First-principles data

crystal, system, functional, remark, result
aqueous oxidation of the Si-Si bond of Si(SiH3)(PH2)(OH)-SiH3 (a cluster model of silicon with phosphorus) by HO2⁻, "extra explicit H2O: 3, etchant: 1 mol/L, reaction type: multistep oxidation", DLPNO-CCSD(T)/CBS//B3LYP-D4 plus ωB97M-V/SMD solvation, this method missed its lab check; the change with temperature is unreliable, log10(k_Eyring/s⁻¹) per bond at 80 °C with 1 mol/L etchant 6.8
Si–H bond-breaking reaction of the model silicon cluster SiH(SiH3)2-H with OH⁻ in water, "4 added explicit waters, c(etchant) = 1 mol/L, along the associative path", r2SCAN-D4/SMD//B3LYP-D4, this method missed its lab check; the change with temperature is unreliable, log10(k_Eyring/s⁻¹) per bond at 80 °C with 1 mol/L etchant 1.8
aqueous cleavage of the Sn-O bond of Sn(OH)3-OSi(OH)3 (a cluster model of a silicate of Sn) by water, "hydrolysis in pure H₂O, 3 explicit waters in addition to the reactants", ωB97M-V/C-PCM//B3LYP-D4, "this method missed its lab check; the change with temperature is unreliable; rough, as its top isn't a saddle; the metal has fewer neighbors than in many solids, so may react far more easily than its film; the metal may hold too few waters; ωB97M-V's barriers on metals are below measured ones; forms with a further bridge, which can be much lower, were left out", "log10 k (Eyring, per bond, k in s⁻¹, 80 °C, pure water) 5.0; log10 k (Eyring, per bond, k in s⁻¹, 160 °C, pure water) 6.2"
aqueous Si-N bond scission in Si(NHSiH3)2(NH2)-NHSiH3 (a cluster representing silicon nitride) by HF in the presence of H3O⁺, "3 additional explicit water molecules, 1 M preassociated etchant, associative pathway", r2SCAN-D4/SMD//B3LYP-D4, "this method missed its lab check; the change with temperature is unreliable; probably overstates the barrier, as another protonated group would leave first; ωB97M-V's Si-N barriers are far below those from measured etch rates", common logarithm of the transition-state theory (TST) rate per bond per second with 1 molar pre-associated etchant at 80 °C 8.0
silicon–carbon bond cleavage by HF under aqueous conditions for SiC or SiCO modeled as the cluster Si(OH)3-CH2SiH3, "1 further explicit water, etchant at 1 mol/L, dissociative path", PBE0-D3(BJ)/SMD//B3LYP-D4, this method missed its lab check; the change with temperature is unreliable, log10(k_Eyring/s⁻¹) per bond at 80 °C with 1 mol/L etchant -11.8
Nb–N bond cleavage in NbO(OH)2-NHNbO(OH)2 (a cluster model of the oxidized niobium nitride surface) by F⁻ in aqueous solution, "extra explicit waters: 3, etchant: 1 M, path: new group binds to the metal first", ωB97M-V/C-PCM//B3LYP-D4, "this method missed its lab check; the change with temperature is unreliable; the vibrations don't confirm a saddle; the metal has fewer neighbors than in many solids, so may react far more easily than its film; the metal may hold too few waters; ωB97M-V's barriers on metals are below measured ones; forms with a further bridge, which can be much lower, were left out", log10(k_Eyring/s⁻¹) per bond at 80 °C with 1 mol/L etchant 4.4
Si-Si bond cleavage in Si(SiH3)(OH)2-SiH3 (a cluster model of silicon) by HF in aqueous solution, "3 added explicit waters, c(etchant) = 1 mol/L, along the associative path", r2SCAN-D4/SMD//B3LYP-D4, this method missed its lab check; the change with temperature is unreliable, log10(k_Eyring/s⁻¹) per bond at 80 °C with 1 mol/L etchant 1.0
"Si(SiH3)(SnH3)(OH)-H + HF2⁻ (aqueous Si-H cleavage, SiGeSn cluster model)", "3 additional explicit water molecules, 1 M etchant, direct pathway without adduct formation", r2SCAN-D4/SMD//B3LYP-D4, this method missed its lab check; the change with temperature is unreliable; a lower path may exist, log10(k_Eyring/s⁻¹) per bond at 80 °C with 1 mol/L etchant -3.9
the aqueous oxidation of the Ge-Ge bond of GeH(OH)2-GeH3 (a cluster model of germanium) by HO2⁻, "3 further explicit waters, etchant at 1 mol/L, multistep oxidation", r2SCAN-D4/SMD//B3LYP-D4, this method missed its lab check; the change with temperature is unreliable; ωB97M-V's barriers for Ge and SiGe are far above those from measured etch rates, log10(k_Eyring/s⁻¹) per bond at 80 °C with 1 mol/L etchant 6.2
hydrolytic cleavage by liquid water of the Si–O bond in Si(NH2)(OH)2-OSiH3 (a molecular model of SiO_xN_y), "associative route in pure H₂O, 3 explicit waters in addition to the reactants", DLPNO-CCSD(T)/CBS//B3LYP-D4 plus ωB97M-V/SMD solvation, "this method missed its lab check; the change with temperature is unreliable; probably overstates the barrier, as another protonated group would leave first", "log10 k (Eyring, per bond, k in s⁻¹, 80 °C, pure water) 1.4; log10 k (Eyring, per bond, k in s⁻¹, 160 °C, pure water) 1.9"
aqueous oxidation of the Si-H bond of Si(OSiH3)2(SiH3)-H (a cluster model of silicon's native oxide) by HO2⁻, "extra explicit H2O: 3, etchant: 1 mol/L, reaction type: multistep oxidation", LC-ωPBE-D3(BJ)/SMD//B3LYP-D4, this method missed its lab check; the change with temperature is unreliable, log10(k_Eyring/s⁻¹) per bond at 80 °C with 1 mol/L etchant 0.4
HF2⁻-induced splitting of the B–O bond in the borosilicate glass model B(OH)2-OSi(OH)3 under aqueous conditions, "3 added explicit waters, c(etchant) = 1 mol/L, along the associative path", ωB97M-V/C-PCM//B3LYP-D4, this method missed its lab check; the change with temperature is unreliable; a lower path may exist, log10(k_Eyring/s⁻¹) per bond at 80 °C with 1 mol/L etchant 6.0
"Si(NHSiH3)2(OH)-NHSiH3 + HF reaction in water (Si–N bond breaking, silicon nitride cluster model)", "3 added explicit waters, c(etchant) = 1 mol/L, along the associative path", DLPNO-CCSD(T)/CBS//B3LYP-D4 plus ωB97M-V/SMD solvation, this method missed its lab check; the change with temperature is unreliable; ωB97M-V's Si-N barriers are far below those from measured etch rates, log10(k_Eyring/s⁻¹) per bond at 80 °C with 1 mol/L etchant 3.6
cleavage of the Si–O bond by aqueous H2F3⁻ in the Si(OSiH3)2F-OSiH3 cluster model of SiO2, "3 added explicit waters, c(etchant) = 1 mol/L, along the associative path", LC-ωPBE-D3(BJ)/SMD//B3LYP-D4, this method missed its lab check; the change with temperature is unreliable, log10(k_Eyring/s⁻¹) per bond at 80 °C with 1 mol/L etchant 3.1
Si-O hydrolysis step in acidic wet etching of low-k OSG (modeled by the Si(CH3)3-OSiH3 cluster) with aqueous H3O⁺, "3 additional explicit water molecules, 1 M etchant, direct pathway without adduct formation", LC-ωPBE-D3(BJ)/SMD//B3LYP-D4, "this method missed its lab check; the change with temperature is unreliable; probably too high, as the hydronium must stay beside the bond", log10(k_Eyring/s⁻¹) per bond at 80 °C with 1 mol/L etchant -2.7; log10(k_Eyring/s⁻¹) per bond at 160 °C with 1 mol/L etchant -1.3
Si–Ge bond oxidation by peracetic acid (PAA) in water for the Si(OSiH3)2(GeH3)-GeH3 cluster model of SiGe beneath its native oxide, "extra explicit H2O: 3, etchant: 1 mol/L, reaction type: multistep oxidation", ωB97M-V/C-PCM//B3LYP-D4, this method missed its lab check; the change with temperature is unreliable; ωB97M-V's barriers for Ge and SiGe are far above those from measured etch rates, log10(k_Eyring/s⁻¹) per bond at 80 °C with 1 mol/L etchant -3.0
Si-Si bond cleavage in Si(OH)3-SiH3 (a cluster model of silicon) by H3PO4 in aqueous solution, "3 added explicit waters, c(etchant) = 1 mol/L, along the associative path", PBE0-D3(BJ)/SMD//B3LYP-D4, this method missed its lab check; the change with temperature is unreliable, log10(k_Eyring/s⁻¹) per bond at 80 °C with 1 mol/L etchant -2.8; log10(k_Eyring/s⁻¹) per bond at 160 °C with 1 mol/L etchant -1.9
cleavage of the Ge–Sn bond by aqueous HF2⁻ in the GeH2(OH)-SnH3 cluster model of GeSn, "3 additional explicit water molecules, 1 M etchant, direct pathway without adduct formation", ωB97M-V/C-PCM//B3LYP-D4, this method missed its lab check; the change with temperature is unreliable, log10(k_Eyring/s⁻¹) per bond at 80 °C with 1 mol/L etchant -3.1
the aqueous cleavage of the Si-N bond of Si(OSiH3)(NH2)2-NHSiH3 (a cluster model of silicon oxynitride) by HF, "3 further explicit waters, etchant at 1 mol/L, associative path", LC-ωPBE-D3(BJ)/SMD//B3LYP-D4, "this method missed its lab check; the change with temperature is unreliable; probably overstates the barrier, as another protonated group would leave first; ωB97M-V's Si-N barriers are far below those from measured etch rates", log10(k_Eyring/s⁻¹) per bond at 80 °C with 1 mol/L etchant 3.7
the aqueous cleavage of the In-Sb bond of InCl2(H2O)-SbH2 (a cluster model of InSb) by acid hydrolysis with H3O⁺, "3 further explicit waters, etchant at 1 mol/L, hydrolysis", ωB97M-V/C-PCM//B3LYP-D4, "this method missed its lab check; the change with temperature is unreliable; the metal has fewer neighbors than in many solids, so may react far more easily than its film; the metal may hold too few waters; ωB97M-V's barriers on metals are below measured ones", log10(k_Eyring/s⁻¹) per bond at 80 °C with 1 mol/L etchant -7.4; log10(k_Eyring/s⁻¹) per bond at 160 °C with 1 mol/L etchant -5.5
aqueous Si–N bond cleavage by HF and H3O⁺ at a SiF-NH corner site of the Si4(NH)6 cage model of silicon nitride (other corners H-terminated), "3 additional explicit water molecules, 1 M preassociated etchant, associative pathway", r2SCAN-D4/SMD//B3LYP-D4, this method missed its lab check; the change with temperature is unreliable; ωB97M-V's Si-N barriers are far below those from measured etch rates, common logarithm of the transition-state theory (TST) rate per bond per second with 1 molar pre-associated etchant at 80 °C 11.3
"Si(NH2)(OH)2-NHSiH3 + H3PO4 reaction in water (Si–N bond breaking, silicon nitride cluster model)", "3 added explicit waters, c(etchant) = 1 mol/L, along the associative path", LC-ωPBE-D3(BJ)/SMD//B3LYP-D4, "this method missed its lab check; the change with temperature is unreliable; probably overstates the barrier, as another protonated group would leave first; ωB97M-V's Si-N barriers are far below those from measured etch rates", log10(k_Eyring/s⁻¹) per bond at 80 °C with 1 mol/L etchant 8.9; log10(k_Eyring/s⁻¹) per bond at 160 °C with 1 mol/L etchant 7.9
the aqueous cleavage of the Si-O bond of Si(OSiH3)2Cl-OSiH3 (a cluster model of SiO2) by HF2⁻, "3 further explicit waters, etchant at 1 mol/L, associative path", ωB97M-V/C-PCM//B3LYP-D4, this method missed its lab check; the change with temperature is unreliable, log10(k_Eyring/s⁻¹) per bond at 80 °C with 1 mol/L etchant 2.6
cleavage of the Sn–O bond of the tin silicate cluster model Sn(OH)3-OSi(OH)3 by OH⁻ in water, "3 additional explicit water molecules, 1 M etchant, hydrolysis", PBE0-D3(BJ)/SMD//B3LYP-D4, "this method missed its lab check; the change with temperature is unreliable; rough, as its top isn't a saddle; the metal has fewer neighbors than in many solids, so may react far more easily than its film; the metal may hold too few waters; ωB97M-V's barriers on metals are below measured ones; forms with a further bridge, which can be much lower, were left out", log10(k_Eyring/s⁻¹) per bond at 80 °C with 1 mol/L etchant 8.3